Simulation summary

We ran r2SCAN+U on FeClF2 (P42/mnm) and found that its density is 3.54 g/cm3 and its formation energy with respect to competing phases is 40 meV per atom.